1. Au2 Ce1 La2 Si4 Zn2 (Immm, orthorhombic): DFT-r2SCAN quadrupole asymmetry parameter for lanthanum 0.68, max. NQR freq. (La) 3.95 MHz, electric field gradient Vzz at Au 29.7 ×10²¹ V/m², quadrupole asymmetry parameter for gold 0.21
2. Ca2 Co1 Ga4 Ir3 (P-4m2, tetragonal): DFT-r2SCAN quadrupole asymmetry parameter for cobalt 0.11
3. Co1 Pt1 Rh2 (P4/mmm, tetragonal): DFT-r2SCAN quadrupole asymmetry parameter for rhodium 0.64
4. TaPt2Cu2 (C2/m): DFT-r2SCAN quadrupole asymmetry parameter for tantalum 0.08, electric field gradient Vzz at Pt -10.3 ×10²¹ V/m², quadrupole asymmetry parameter for platinum 0.26
5. Au1 Ba1 Ga1 (P63/mmc, hexagonal): DFT-r2SCAN quadrupole asymmetry parameter for gallium 0.00
6. Ag2 Hg1 S3 Se1 Si1 (Cm, monoclinic): DFT-r2SCAN quadrupole asymmetry parameter for silicon 0.29
7. Mo1 Pt1 Rh1 (Imm2, orthorhombic): DFT-r2SCAN quadrupole asymmetry parameter for molybdenum 0.06
8. Au1 Pd4 V1 (Pmmm, orthorhombic): DFT-r2SCAN quadrupole asymmetry parameter for vanadium 0.03, electric field gradient Vzz at Au -2.07 ×10²¹ V/m², quadrupole asymmetry parameter for gold 0.62
9. Nb1 Pt1 Rh1 Ru1 (Pmmm, orthorhombic): DFT-r2SCAN quadrupole asymmetry parameter for rhodium 0.49, electric field gradient Vzz at Pt 4.52 ×10²¹ V/m², quadrupole asymmetry parameter for platinum 0.08
10. Co2 Pt2 V1 (Cmcm, orthorhombic): DFT-r2SCAN quadrupole asymmetry parameter for vanadium 0.46
11. Ca8 Ga1 In2 (C2/m, monoclinic): DFT-r2SCAN quadrupole asymmetry parameter for gallium 0.35
12. Ge1 Pt2 Zr1 (Cmcm, orthorhombic): DFT-r2SCAN quadrupole asymmetry parameter for germanium 0.25
13. Au1 Pd1 Pt1 V1 (P4mm, tetragonal): DFT-r2SCAN quadrupole asymmetry parameter for vanadium 0.18
14. VNiRhPt (I-4m2): DFT-r2SCAN quadrupole asymmetry parameter for rhodium 0.13, electric field gradient Vzz at Pt 7.52 ×10²¹ V/m², quadrupole asymmetry parameter for platinum 0.05
15. Hf1 Pt2 Sc3 (Pmc21, orthorhombic): DFT-r2SCAN quadrupole asymmetry parameter for hafnium 0.71
16. Fe2 Pt8 Ru1 (C2/m, monoclinic): DFT-r2SCAN quadrupole asymmetry parameter for ruthenium 0.20